Simulation summary

Within r2SCAN+rVV10, the band of the O-H stretch of hydrogen-bonded OH bonded to Si (one mode per cell) at the reacting site before the step O-H* + O-MoCl4* → (O)2MoCl3* + HCl (earlier: MoCl5 binds at O-H and loses Cl as HCl) on OH-terminated amorphous SiO₂ (4.1 OH nm⁻²) (cell area 1.5 nm²) (remark: such values missed their lab check in r2SCAN+rVV10; one small patch, and a learned potential made the glass) is found to have a harmonic wavenumber of 3691 cm⁻¹ and a harmonic frequency with H replaced by D of 2691 cm⁻¹.